{"compound": "SiC", "space_group": "F-43m, no. 216", "system": "substitutional O on the C site at the C core of a Lomer dislocation, Burgers vector 1/2⟨110⟩, line along ⟨110⟩, glide plane (001), core structure: 5/7 ring, one defect per 12.3 Å of line", "method": "r2SCAN meta-GGA", "remark": "not checked against measurements; the crystal between the cell's cores is strongly sheared", "Fermi level above the bulk VBM at which the defect at the core changes between charge states +2 and +1 [eV]": 1.07, "Fermi level above the bulk VBM at which the defect at the core changes between charge states +1 and 0 [eV]": 1.43, "(+2/+1) transition level above the bulk valence band maximum for the defect in bulk material [eV]": 1.43, "(+1/0) transition level above the bulk valence band maximum for the defect in bulk material [eV]": 1.69}
{"compound": "AlSb", "space_group": "F-43m", "system": "Zn on Al's site at the Al core of the 30° Shockley partial, Burgers vector 1/6⟨112⟩, line along ⟨110⟩, glide plane (111), core structure: glide set, with its core atoms paired along the line, one defect per 17.5 Å of line", "method": "HSE06 on r²SCAN geometries", "remark": "not checked against measurements; includes the potential of a charged line, which depends on the cell", "Fermi level above the bulk VBM at which the defect at the core changes between charge states +1 and -1 [eV]": 0.80}
{"compound": "InP", "space_group": "F-43m, no. 216", "system": "Ni interstitial at the In-core 90° Shockley partial dislocation, Burgers vector 1/6⟨112⟩, line along ⟨110⟩, glide plane (111), core structure: glide set, with the double-period reconstruction, one defect per 16.7 Å of line", "method": "r2SCAN meta-GGA", "remark": "not checked against measurements", "(+1/0) transition level above the bulk valence band maximum for the defect in bulk material [eV]": 0.49}
{"compound": "Si", "space_group": "Fd-3m, no. 227", "system": "interstitial F at the perfect 60° dislocation, Burgers vector 1/2⟨110⟩, line along ⟨110⟩, glide plane (111), core structure: glide set, with a 5/7 ring and its core atoms paired along the line, one defect per 15.4 Å of line", "method": "r2SCAN meta-GGA", "remark": "not checked against measurements", "(+1/-1) transition level above the bulk valence band maximum for the defect in bulk material [eV]": 0.56}
{"compound": "GaAs", "space_group": "F-43m, no. 216", "system": "substitutional Au on the Ga site at the Ga core of a Lomer dislocation, Burgers vector 1/2⟨110⟩, line along ⟨110⟩, glide plane (001), core structure: 5/7 ring, one defect per 16.0 Å of line", "method": "r2SCAN meta-GGA", "remark": "not checked against measurements; the crystal between the cell's cores is strongly sheared", "(+1/0) transition level above the bulk valence band maximum for the defect in bulk material [eV]": 0.02, "(0/-1) transition level above the bulk valence band maximum for the defect in bulk material [eV]": 0.27, "(-1/-2) transition level above the bulk valence band maximum for the defect in bulk material [eV]": 0.57}
{"compound": "AlN", "space_group": "P63mc", "system": "interstitial C at the threading screw (c-type) dislocation, Burgers vector [0001], line along [0001], lowest core structure found, one defect per 10.0 Å of line", "method": "r2SCAN meta-GGA", "remark": "not checked against measurements", "Fermi level above the bulk VBM at which the defect at the core changes between charge states +2 and +1 [eV]": 1.65, "Fermi level above the bulk VBM at which the defect at the core changes between charge states +1 and 0 [eV]": 2.18, "Fermi level above the bulk VBM at which the defect at the core changes between charge states 0 and -2 [eV]": 2.98, "(+2/+1) transition level above the bulk valence band maximum for the defect in bulk material [eV]": 1.46, "(+1/0) transition level above the bulk valence band maximum for the defect in bulk material [eV]": 2.20, "(0/-1) transition level above the bulk valence band maximum for the defect in bulk material [eV]": 3.11}